Formula  Symmetry  Case  Method  σ_true (tension, ε = 15%) [GPa]  σ_true (tension, ε = 17.5%) [GPa]
Ru (ruthenium)  P63/mmc  ordered alloy with Mg on 1 of 16 Ru sites, P-6m2 Ru15Mg cell, zero net charge, [0001] tensile loading, transverse and shear stresses relaxed  RPBE  27.7  27.2